According to DFT (PBE), In4PAs2Sb in Cmmm has a density of states within about 0.4 eV of the Fermi energy of 0.488 states/eV per atom.
According to AM05, CsCl-type LiMg has a bulk modulus B of 27 GPa.
According to DFT-LDA, palladium monosilicide (110) in No. 129 (9.6 Å slab) (remark: doubtful) has a density of states within about 0.2 eV of the Fermi energy of 0.231 states/eV per atom.
At the PBE0@PBE level, a neutral O vacancy (next to 2 Ge and 1 Si) in GeSiO4 in P21/c (36-atom cell) shows a calculated maximum bandgap in the neighbourhood of the Fermi energy of 4.715 eV and a calculated HOMO-LUMO energy gap ΔE_HL of 4.715 eV.